Simulation summary

Formula & Symmetry & Theory & Remark & Highest zone-center phonon [cm-1] \\
\hline
sodium tantalum oxide & R3c & r2SCAN & without LO-TO splitting & 954 \\